r2SCAN predicts that the (010) surface of Na2MgSiO4 [Pc] has an E_vac − E_VBM of 5.10 eV.
r2SCAN gives an interstitial Cl atom (Cl_i) in C4 Nb1 Ti5 [C2/m] a Cl binding energy (one added atom) of 1.27 eV, an effective volume of one added chlorine atom of 11.9 Å^3 and a change in total magnetic moment of the cell on adding one Cl atom of -1.56 μB.
r2SCAN gives In1 Ni31 [I4/mmm] a compression modulus of 208 GPa.
r2SCAN predicts that O7 Ra3 Zr2 [I4/mmm] has a mean atomic volume of 16.8 Å³ per atom.
the study of a defect (r²SCAN+rVV10, against HSE06's band edges, with one trapped carrier's self-interaction removed) gives a Bi-on-Te substitution (Bi_Te) in Cd3 Te4 Zn1 [I-42m] an E_f(defect) at E_F = (E_V + E_C)/2 for the most favorable chemical potentials of 0.95 eV and a mid-gap defect formation energy minimised over sites and allowed chemical potentials of 0.95 eV.
HSE06 gives alpha-GaGeTe a calculated smallest valence-to-conduction band separation at the same k-point of 1.09 eV, a calculated electronic band gap E_g with SOC included of 0.99 eV, a ρ of 5.07 g/cm^3 and an E_compound − E_competing phases of -1 meV/atom. Experiment gives it a density of 5.46 g/cm³ (rhombohedral, calculated from lattice parameters, X-ray).
r2SCAN gives the (10-17) face of As3 Na1 Zn4 [R-3m] a γ_surf of 0.46 J/m^2.
HSE06 gives matlockite-type BaIF a calculated smallest valence-to-conduction band separation at the same k-point of 4.98 eV.
r²SCAN+U predicts that Fe4 O9 Ti2 [P1] has a shear modulus of elasticity of 72 GPa and a tensile modulus of 191 GPa.
r2SCAN predicts that Nb3 Se6 Tl2 [P-62m] has an enthalpy of formation of -0.94 eV atom⁻¹.
r²SCANh gives a neutral Ni-site vacancy (V_Ni) in K2 Ni1 P2 [Cmcm] (Ni-rich) an E_form of 1.53 eV.
r2SCAN gives the (3 1 1) face of Al1 Tc1 Zr2 [Fm-3m] a γ_surf of 1.95 J/m^2.
r2SCAN gives Cu24 Ir1 Mo4 Se32 Ti3 [Cm] (remark: the magnetic order is undecided) a maximum local magnetic moment of 0.24 μB, a magnetic polarization J of 0.01 T, an abs((N_↑ − N_↓)/(N_↑ + N_↓)) at E_F of 88 % and a FM stabilisation energy against the most favourable competing order of 0.0 meV per magnetic atom.
RPBE gives the (1 0 2) face of Mg1 Pt2 Ti1 [P4/mmm] an O adsorption energy (RPBE) of -1.51 eV.
r2SCAN gives the (0001) surface of PbSn(BO3)2 [R-3] (remark: may be polar) a γ_surf of 1.79 J/m^2.
r²SCAN+rVV10, averaged at 300 K predicts that Zn2BeO3 [Imm2] has an avg. m_h* of 1.31 m0.
r²SCAN+rVV10 gives ZrMoO4 [P-1] a ρ of 6.12 g/cm^3 and an atomization energy per atom of 6.74 eV atom⁻¹.
r2SCAN predicts that Mo1 Nb1 O4 [Cmmm] has a mean atomic volume of 11.8 Å³ per atom.
r2SCAN predicts that the (331) surface of TaW [Fd-3m] has a γ_surf of 3.26 J/m^2.
PBEsol predicts that Ca2 O4 Sn1 [Pbam] has a magnetic moment of 0.00 Bohr magnetons per atom.
r2SCAN gives O32 Os1 Sc8 V7 [I-4] a maximum local magnetic moment of 0.76 μB and a magnetic polarization J of 0.07 T.
r2SCAN predicts that O8 Zn2 Zr3 [P63mc] has an enthalpy of formation of -2.92 eV atom⁻¹.
r²SCAN+rVV10 gives In1 Rh1 Sb1 [Cmce] a compression modulus of 120 GPa.
r2SCAN gives C1 Hf6 N2 [P-31m] a ρ of 12.98 g/cm^3, an E_compound − E_competing phases of 19 meV/atom, an atomization energy per atom of 7.31 eV atom⁻¹ and a density of states at the Fermi energy of 0.81 per eV per atom.